Computed values

RbH2PO2 in Pnma by r2SCAN meta-GGA => bulk modulus 16 GPa